Calculated properties

Task: estimate the r2SCAN+U shifted to the HSE06 gap result for monoclinic Bi2CoTiO6 (space group P21/c).
Answer: n(0) 2.54, electronic part of the relative permittivity (ε_el) 6.44, optical constant n at 589 nm 2.67, static electronic birefringence 0.038, refractive-index anisotropy at 589 nm 0.045 and Abbe number (ν_d) 15

Q: What does r2SCAN shifted to the HSE06 gap give for cubic SrCu3Ti4O12 (space group Im-3)?
A: The n(0) is 2.35, the electronic part of the relative permittivity (ε_el) is 5.54, the optical constant n at 589 nm is 2.46, the Abbe number (ν_d) is 17, the direct optical absorption onset E_onset at 1 μm⁻¹ is 3.56 eV and the calculated onset energy in excess of the band gap E_g is 0.32 eV.

Task: estimate the r2SCAN shifted to the HSE06 gap result for orthorhombic SrMoO4 (space group Cmcm).
Answer: n(0) 1.88, electronic part of the relative permittivity (ε_el) 3.53, optical constant n at 589 nm 1.92, static electronic birefringence 0.078, refractive-index anisotropy at 589 nm 0.084 and Abbe number (ν_d) 33
Experiment gives SrMoO4 (scheelite, I41/a) a refractive index of 1.94 (single crystal).

Q: What does r2SCAN+rVV10 shifted to the HSE06 gap give for Na2TlGaBr4 (space group P2/m)?
A: The n(0) is 2.01, the electronic part of the relative permittivity (ε_el) is 4.03, the optical constant n at 589 nm is 2.09, the static electronic birefringence is 0.063, the refractive-index anisotropy at 589 nm is 0.075 and the Abbe number (ν_d) is 17.

Q: What does r2SCAN shifted to the HSE06 gap give for cubic Ba2IrNbO6 (space group Fm-3m)?
A: The n(0) is 2.42, the electronic part of the relative permittivity (ε_el) is 5.86, the optical constant n at 589 nm is 2.55, the Abbe number (ν_d) is 13, the direct optical absorption onset E_onset at 1 μm⁻¹ is 3.68 eV and the calculated onset energy in excess of the band gap E_g is 0.73 eV.

Q: What does r2SCAN+rVV10 shifted to the HSE06 gap give for monoclinic Ba3As2S7 (space group C2/c)?
A: The n(0) is 2.27, the electronic part of the relative permittivity (ε_el) is 5.14, the optical constant n at 589 nm is 2.39, the static electronic birefringence is 0.090, the refractive-index anisotropy at 589 nm is 0.116 and the Abbe number (ν_d) is 13.

Q: What does r2SCAN+rVV10 shifted to the HSE06 gap give for Cs4PaU3S12 (space group Im-3m)?
A: The n(0) is 2.78, the electronic part of the relative permittivity (ε_el) is 7.75, the optical constant n at 589 nm is 2.88, the direct optical absorption onset E_onset at 1 μm⁻¹ is 1.60 eV, the calculated onset energy in excess of the band gap E_g is 0.00 eV and the direct optical absorption onset E_onset at 10 μm⁻¹ is 1.70 eV.

Task: estimate the r2SCAN shifted to the HSE06 gap result for Li2SbBS4 (space group Pmn21).
Answer: n(0) 2.71, electronic part of the relative permittivity (ε_el) 7.37, optical constant n at 589 nm 3.21, static electronic birefringence 0.717, refractive-index anisotropy at 589 nm 1.394 and direct optical absorption onset E_onset at 1 μm⁻¹ 2.28 eV

Q: What does r2SCAN+U shifted to the HSE06 gap give for Li5Ni7O12 (space group C2)?
A: The n(0) is 2.61, the electronic part of the relative permittivity (ε_el) is 6.79, the optical constant n at 589 nm is 3.18, the static electronic birefringence is 0.386, the refractive-index anisotropy at 589 nm is 0.873 and the direct optical absorption onset E_onset at 1 μm⁻¹ is 1.94 eV.

Task: estimate the r2SCAN shifted to the HSE06 gap result for tetragonal LaSbO4 (space group I41/a).
Answer: n(0) 1.95, electronic part of the relative permittivity (ε_el) 3.79, optical constant n at 589 nm 1.98, static electronic birefringence 0.022, refractive-index anisotropy at 589 nm 0.022 and Abbe number (ν_d) 36

Task: estimate the r2SCAN shifted to the HSE06 gap result for rhombohedral CaSbO3 (space group R3).
Answer: n(0) 2.06, electronic part of the relative permittivity (ε_el) 4.25, optical constant n at 589 nm 2.13, static electronic birefringence 0.098, refractive-index anisotropy at 589 nm 0.104 and Abbe number (ν_d) 19

Task: estimate the r2SCAN shifted to the HSE06 gap result for monoclinic AgIrF5 (space group C2/c).
Answer: n(0) 1.88, electronic part of the relative permittivity (ε_el) 3.55, optical constant n at 589 nm 2.57, static electronic birefringence 0.166, refractive-index anisotropy at 589 nm 1.010 and direct optical absorption onset E_onset at 1 μm⁻¹ 2.07 eV